cubic NiAl in Pm3̄m, unsupported (110) film with a thickness of 5.06 nm, made, 25-layer slab at 300 K, current in the [001] direction
functional: r2SCAN
remark: not checked against measurements
Sharvin conductance per unit width with E_F shifted by -0.2 eV: 61.4 G₀/nm
Sharvin conductance per unit width with E_F shifted by -0.1 eV: 60.2 G₀/nm
Sharvin conductance per unit width with E_F shifted by +0.1 eV: 58.4 G₀/nm
Sharvin conductance per unit width with E_F shifted by +0.2 eV: 55.9 G₀/nm

cubic OsAl in Pm3̄m, unsupported (110) film with a thickness of 1.48 nm, made, 7-layer slab at 300 K, current in the [11̄0] direction
functional: RPBE on rescaled r2SCAN geometries
remark: not checked against measurements
Sharvin conductance per unit width with E_F shifted by -0.2 eV: 18.9 G₀/nm
Sharvin conductance per unit width with E_F shifted by -0.1 eV: 18.2 G₀/nm
Sharvin conductance per unit width with E_F shifted by +0.1 eV: 17.2 G₀/nm
Sharvin conductance per unit width with E_F shifted by +0.2 eV: 16.0 G₀/nm

orthorhombic Cu₃Al in Pmmn, unsupported (100) film with a thickness of 0.84 nm, made, 4-layer slab (a shorter than b), T = 300 K, transport along [001]
functional: PBEsol on rescaled r2SCAN geometries
remark: not checked against measurements
Sharvin conductance per unit width with E_F shifted by -0.2 eV: 9.67 G₀/nm
Sharvin conductance per unit width with E_F shifted by -0.1 eV: 9.64 G₀/nm
Sharvin conductance per unit width with E_F shifted by +0.1 eV: 10.5 G₀/nm
Sharvin conductance per unit width with E_F shifted by +0.2 eV: 10.1 G₀/nm

hexagonal MoP in P6̄m2, unsupported (112̄0) film with a thickness of 0.65 nm, made, 4 atomic layers thick, top surface covered by an ordered chlorine overlayer at 5.6 atoms nm⁻², T = 300 K, current ∥ [11̄00]
functional: PBEsol + non-self-consistent spin-orbit coupling on rescaled r2SCAN geometries
remark: not checked against measurements; functionals differ widely on its moments; the adsorbed atoms are so close that they probably repel and overlap
Sharvin conductance per unit width with E_F shifted by -0.2 eV: 2.12 G₀/nm
Sharvin conductance per unit width with E_F shifted by -0.1 eV: 2.85 G₀/nm
Sharvin conductance per unit width with E_F shifted by +0.1 eV: 2.93 G₀/nm
Sharvin conductance per unit width with E_F shifted by +0.2 eV: 4.24 G₀/nm